## OH/H-terminated Si(100)-(2×1) (one of each per dimer, all OH on the same side of the dimer row), Cl atom (bonded to Nb; Cl-Nb 2.33 Å; one of 4 alike) of intact adsorbed NbCl5, adsorbate coverage of 0.85 per nm²
r2SCAN on r2SCAN+rVV10 geometries results
remark: the surface is metastable, as it has a lower form
Cl Bader charge (ground state): -0.51 e
CLS_max − CLS_min for Cl 2p3/2 over like atoms (initial state): 0.13 eV

## hydroxyl-terminated wurtzite ZnO(0001) with bridging OH at a surface density of 5.6 nm⁻², Cl atom (in Cl4Ta; bonded to Ta, and to Zn of the surface) of reacted TaCl5 (split into Cl4Ta (on O and Zn) and Cl (on Zn)), adsorbate coverage of 0.92 per nm²
r2SCAN on r2SCAN+rVV10 geometries results
remark: the slab has an unscreened polarization field; other products may be lower
Cl Bader charge (ground state): -0.66 e
q_Bader(Cl) with the core hole (hole charge included): 0.02 e
Bader electrons gained by the adsorbate upon core-hole creation (overestimates the charge transfer): 0.19

## hydroxylated monoclinic HfO2(-111), with 2.3 terminal OH, 2.3 bridging OH and 2.3 H2O per nm², Cl atom (bonded to Hf of the surface; accepting 3 H bonds from O) of reacted HCl (split into Cl (on Hf) and H (on O)), coverage 0.76 per nm²
r2SCAN on r2SCAN+rVV10 geometries results
remark: other products may be lower
Cl Bader charge (ground state): -0.73 e
q_Bader(Cl) with the core hole (hole charge included): 0.02 e
Bader electrons gained by the adsorbate upon core-hole creation (overestimates the charge transfer): 0.24

## 2H-MoS2 [P63/mmc], substitutional P on the S site next to substitutional Cl on the S site (PS–ClS), 2H polytype, at the measured lattice, charge 0, atom: Cl with 3 Mo at 2.46 Å, part of the defect
r2SCAN results
net Bader charge on Cl in the ground state: -0.51 e